Calculated properties

crystal; system; method; remark; shortest titanium-rhodium distance [Å]; Bader-analysis charge state of the titanium solute (negative = electrons gained) [e]; expansion normal to the boundary relative to the clean boundary [Å]
fcc Rh Σ7(321)[-111] symmetric tilt GB with Ti solute; substituted for Rh, areal solute concentration 3.7 atoms/nm²; r²SCAN; the solute's site lies off the boundary plane; 2.58; 1.56; 0.04